When the Cd1 In2 Se4(101) surface in I-42m, No. 121 (15.5 Å slab) is calculated with PBE, the electron affinity χ is 4.64 eV.